Simulation summary

Q: What does r2SCAN give for Zn$_{2}$Pd$_{5}$ [C2/c, monoclinic]?
A: The ρλ along the worst axis is 19.9 ×10⁻¹⁶ Ω m².

Task: estimate the r2SCAN result for Zn$_{3}$Ru [I4/mmm, tetragonal].
Answer: ρλ along the worst axis 32.0 ×10⁻¹⁶ Ω m²

Task: estimate the r2SCAN result for Zr2AgIn5 [Pbam].
Answer: ρλ along the worst axis 20.8 ×10⁻¹⁶ Ω m²

Task: estimate the r2SCAN result for Ga$_{4}$Sr$_{3}$ [Cmcm, orthorhombic].
Answer: ρλ along the worst axis 70.0 ×10⁻¹⁶ Ω m²

Q: What does r2SCAN give for SnAu$_{3}$Mg$_{5}$ [P6$_{3}$/mcm, hexagonal]?
A: The ρλ along the worst axis is 18.2 ×10⁻¹⁶ Ω m².

Q: What does r2SCAN+rVV10 give for Ti$_{2}$CBi [Pmmn, orthorhombic]?
A: The ρλ along the worst axis is 92.2 ×10⁻¹⁶ Ω m².

Task: estimate the r2SCAN+rVV10 result for Tl$_{2}$BaSb [P4mm, tetragonal].
Answer: ρλ along the worst axis 148 ×10⁻¹⁶ Ω m²

Task: estimate the r2SCAN result for MnTaB$_{2}$ [Pnma, orthorhombic].
Answer: ρλ along the worst axis 33.1 ×10⁻¹⁶ Ω m²

Q: What does r2SCAN give for Fe$_{4}$Ti$_{3}$Ge$_{4}$ [Immm, orthorhombic]?
A: The ρλ along the worst axis is 32.1 ×10⁻¹⁶ Ω m².

Task: estimate the r2SCAN result for Zr$_{5}$As$_{3}$S [P6$_{3}$/mcm, hexagonal].
Answer: ρλ along the worst axis 28.1 ×10⁻¹⁶ Ω m²

Task: estimate the r2SCAN result for CuTi$_{6}$C$_{4}$ [Cmcm, orthorhombic].
Answer: ρλ along the worst axis 41.7 ×10⁻¹⁶ Ω m²

Task: estimate the r2SCAN result for InPt$_{2}$Sc [Cmcm, orthorhombic].
Answer: ρλ along the worst axis 23.8 ×10⁻¹⁶ Ω m²

Task: estimate the r2SCAN result for GaZn$_{4}$La$_{2}$Ge$_{3}$ [P$\bar{4}$m2, tetragonal].
Answer: ρλ along the worst axis 72.2 ×10⁻¹⁶ Ω m²

Q: What does r2SCAN give for Rh$_{9}$CoMn$_{2}$ [P4/mmm, tetragonal]?
A: The ρλ along the worst axis is 17.6 ×10⁻¹⁶ Ω m².

Task: estimate the r2SCAN result for Ir$_{3}$Ni [Imm2, orthorhombic].
Answer: ρλ along the worst axis 9.24 ×10⁻¹⁶ Ω m² and degree of transport spin polarisation 3 %

Q: What does r2SCAN give for SnNi$_{5}$Si [P4/mmm, tetragonal]?
A: The ρλ along the worst axis is 33.9 ×10⁻¹⁶ Ω m².

Task: estimate the r2SCAN result for TiPt2Zn [Pmmn].
Answer: ρλ along the worst axis 28.0 ×10⁻¹⁶ Ω m²

Q: What does r2SCAN give for Ti5AgZn6 [Immm]?
A: The ρλ along the worst axis is 52.9 ×10⁻¹⁶ Ω m².

Q: What does r2SCAN give for Pd$_{6}$TaTe [P4/mmm, tetragonal]?
A: The ρλ along the worst axis is 16.3 ×10⁻¹⁶ Ω m².

Q: What does r2SCAN give for SnNbSb [Fddd, orthorhombic]?
A: The ρλ along the worst axis is 39.0 ×10⁻¹⁶ Ω m².

Task: estimate the r2SCAN result for Al$_{8}$PtSc$_{2}$ [P4/mmm, tetragonal].
Answer: ρλ along the worst axis 33.4 ×10⁻¹⁶ Ω m²

Task: estimate the r2SCAN result for BaFe2C2 [I4/mmm].
Answer: ρλ along the worst axis 41.4 ×10⁻¹⁶ Ω m²

Task: estimate the r2SCAN result for SnBaGe [P6$_{3}$/mmc, hexagonal].
Answer: ρλ along the worst axis 207 ×10⁻¹⁶ Ω m²

Task: estimate the r2SCAN result for Sn$_{2}$Al$_{3}$PdMg$_{3}$ [P$\bar{6}$2m, hexagonal].
Answer: ρλ along the worst axis 32.2 ×10⁻¹⁶ Ω m²